Calculated properties

r2SCAN ΔSCF on r2SCAN+rVV10 geometries predicts that a surface Ir atom (bonded to 9 Ir, and to Mo of the adsorbate; 0.1 Å above the adsorbate-free surface's top heavy atom) beside reacted MoOCl4 (split into Cl3MoO (on Ir) and Cl (on Ir)) on adsorbate-free Ir(111) (adsorbed at a surface density of 0.98 × 10¹⁴ per cm²) (remark: its lab check passed, but had no case like this; other products may be lower) has an Ir 4f7/2 binding energy (referenced to the Fermi level, calibrated to one measured line) of 60.70 eV, an E_B(Ir 4f7/2) − E_B(substrate Ir 4f7/2) of -0.10 eV, an initial-state contribution to the Ir 4f7/2 core-level shift relative to the substrate peak of -0.25 eV and a screening component of the substrate-referenced iridium 4f7/2 binding-energy shift of 0.15 eV.